La$_{4}$IrTe$_{3}$ (space group Cmmm, orthorhombic) | r2SCAN+rVV10 | electric field gradient (EFG) V$_{zz}$ at iridium nuclei: -40.7 ×10²¹ V/m² | EFG asymmetry parameter η at the Ir site: 0.22 | Ir quadrupolar coupling magnitude: 803 MHz | highest NQR transition frequency for Ir: 405 MHz
Y$_{3}$Ir$_{2}$Si$_{4}$ (space group C2/m, monoclinic) | DFT (r2SCAN) | electric field gradient (EFG) V$_{zz}$ at iridium nuclei: 23.0 ×10²¹ V/m² | EFG asymmetry parameter η at the Ir site: 0.85 | Ir quadrupolar coupling magnitude: 454 MHz | highest NQR transition frequency for Ir: 253 MHz
SrMn$_{2}$Pt$_{3}$ (space group P6/mmm, hexagonal) | DFT (r2SCAN) | electric field gradient (EFG) V$_{zz}$ at platinum nuclei: -21.9 ×10²¹ V/m² | EFG asymmetry parameter η at the Pt site: 0.21
Pd$_{3}$PtZn$_{6}$ (space group P2$_{1}$/m, monoclinic) | DFT (r2SCAN) | electric field gradient (EFG) V$_{zz}$ at platinum nuclei: 1.18 ×10²¹ V/m² | EFG asymmetry parameter η at the Pt site: 0.03
Sr$_{4}$SnBiO (space group Cmcm, orthorhombic) | r2SCAN+rVV10 | electric field gradient (EFG) V$_{zz}$ at oxygen nuclei: 3.76 ×10²¹ V/m² | EFG asymmetry parameter η at the O site: 0.00 | O quadrupolar coupling magnitude: 2.32 MHz | highest NQR transition frequency for O: 0.697 MHz
AuGa$_{5}$ (space group C2/m, monoclinic) | DFT (r2SCAN) | electric field gradient (EFG) V$_{zz}$ at gold nuclei: 5.96 ×10²¹ V/m² | EFG asymmetry parameter η at the Au site: 0.35 | Au quadrupolar coupling magnitude: 78.8 MHz | highest NQR transition frequency for Au: 40.2 MHz
IrPt2Zn8 (space group Immm) | DFT (r2SCAN) | electric field gradient (EFG) V$_{zz}$ at iridium nuclei: -10.5 ×10²¹ V/m² | EFG asymmetry parameter η at the Ir site: 0.25 | Ir quadrupolar coupling magnitude: 207 MHz | highest NQR transition frequency for Ir: 104 MHz | electric field gradient (EFG) V$_{zz}$ at platinum nuclei: 11.6 ×10²¹ V/m² | EFG asymmetry parameter η at the Pt site: 0.17
CoAuSnSe$_{3}$ (space group Cmcm, orthorhombic) | DFT (r2SCAN) | electric field gradient (EFG) V$_{zz}$ at gold nuclei: -32.5 ×10²¹ V/m² | EFG asymmetry parameter η at the Au site: 0.07
Ir$_{2}$HfGa (space group I4/mmm, tetragonal) | DFT (r2SCAN) | electric field gradient (EFG) V$_{zz}$ at iridium nuclei: 13.5 ×10²¹ V/m² | EFG asymmetry parameter η at the Ir site: 0.00 | Ir quadrupolar coupling magnitude: 266 MHz | highest NQR transition frequency for Ir: 133 MHz | electric field gradient (EFG) V$_{zz}$ at hafnium nuclei: -6.22 ×10²¹ V/m²
PdGeIrO$_{6}$ (space group P$\bar{3}$1c, trigonal) | DFT (r2SCAN) | electric field gradient (EFG) V$_{zz}$ at iridium nuclei: 12.7 ×10²¹ V/m² | EFG asymmetry parameter η at the Ir site: 0.00
Au$_{2}$Ga$_{3}$Al (space group P$\bar{4}$m2, tetragonal) | DFT (r2SCAN) | electric field gradient (EFG) V$_{zz}$ at gold nuclei: -1.48 ×10²¹ V/m² | EFG asymmetry parameter η at the Au site: 0.30 | Au quadrupolar coupling magnitude: 19.6 MHz | highest NQR transition frequency for Au: 9.93 MHz
Ba$_{5}$Mg$_{2}$In (space group Pbam, orthorhombic) | DFT (r2SCAN) | electric field gradient (EFG) V$_{zz}$ at magnesium nuclei: 0.50 ×10²¹ V/m² | EFG asymmetry parameter η at the Mg site: 0.19 | Mg quadrupolar coupling magnitude: 2.40 MHz | highest NQR transition frequency for Mg: 0.716 MHz | electric field gradient (EFG) V$_{zz}$ at indium nuclei: 5.66 ×10²¹ V/m² | EFG asymmetry parameter η at the In site: 0.02
SrLa2YIr (space group P4/mmm) | DFT (r2SCAN) | electric field gradient (EFG) V$_{zz}$ at lanthanum nuclei: -9.00 ×10²¹ V/m² | EFG asymmetry parameter η at the La site: 0.46
Zr$_{5}$Fe$_{4}$Ir (space group P4/mmm, tetragonal) | DFT (r2SCAN) | electric field gradient (EFG) V$_{zz}$ at iridium nuclei: -12.9 ×10²¹ V/m² | EFG asymmetry parameter η at the Ir site: 0.00 | Ir quadrupolar coupling magnitude: 254 MHz | highest NQR transition frequency for Ir: 127 MHz
SrIr$_{6}$SiAs$_{3}$ (space group P$\bar{6}$m2, hexagonal) | DFT (r2SCAN) | electric field gradient (EFG) V$_{zz}$ at silicon nuclei: 0.21 ×10²¹ V/m²
La2Ir2In3 (space group C2/m) | DFT (r2SCAN) | electric field gradient (EFG) V$_{zz}$ at iridium nuclei: 19.2 ×10²¹ V/m² | EFG asymmetry parameter η at the Ir site: 0.01
TiPt (space group P21/m) | DFT (r2SCAN) | electric field gradient (EFG) V$_{zz}$ at platinum nuclei: 2.78 ×10²¹ V/m² | EFG asymmetry parameter η at the Pt site: 0.29
OsI2F6 (space group P-1) | r2SCAN+rVV10 | electric field gradient (EFG) V$_{zz}$ at osmium nuclei: 3.99 ×10²¹ V/m² | EFG asymmetry parameter η at the Os site: 0.73 | Os quadrupolar coupling magnitude: 82.9 MHz | highest NQR transition frequency for Os: 44.9 MHz
CaPt$_{2}$Ge (space group Cmcm, orthorhombic) | DFT (r2SCAN) | electric field gradient (EFG) V$_{zz}$ at platinum nuclei: 14.9 ×10²¹ V/m² | EFG asymmetry parameter η at the Pt site: 0.90
Au$_{2}$Zn (space group I4/mmm, tetragonal) | DFT (r2SCAN) | electric field gradient (EFG) V$_{zz}$ at gold nuclei: 3.28 ×10²¹ V/m² | EFG asymmetry parameter η at the Au site: 0.00 | Au quadrupolar coupling magnitude: 43.4 MHz | highest NQR transition frequency for Au: 21.7 MHz
Y$_{4}$Ga$_{3}$Sn (space group Imm2, orthorhombic) | DFT (r2SCAN) | electric field gradient (EFG) V$_{zz}$ at tin nuclei: -10.5 ×10²¹ V/m² | EFG asymmetry parameter η at the Sn site: 0.22
Y2Pt6CuB (space group R-3m) | DFT (r2SCAN) | electric field gradient (EFG) V$_{zz}$ at platinum nuclei: -30.3 ×10²¹ V/m² | EFG asymmetry parameter η at the Pt site: 0.12
Sr5Ir2Ga5 (space group C2/m) | DFT (r2SCAN) | electric field gradient (EFG) V$_{zz}$ at iridium nuclei: 14.6 ×10²¹ V/m² | EFG asymmetry parameter η at the Ir site: 0.48 | Ir quadrupolar coupling magnitude: 288 MHz | highest NQR transition frequency for Ir: 149 MHz
Rb2AuNpO6 (space group I4/mmm) | DFT (r2SCAN) | electric field gradient (EFG) V$_{zz}$ at gold nuclei: 6.55 ×10²¹ V/m² | EFG asymmetry parameter η at the Au site: 0.00